DFT results

According to RPBE, the complex formed by sulfur-site nitrogen and tungsten-site tantalum in 2H-tungsten disulfide (space group P63/mmc) (2H polytype, at the measured lattice, charge -1, Cs symmetry) has a mean N–W distance (defect N to 2 W neighbours) of 2.019 Å.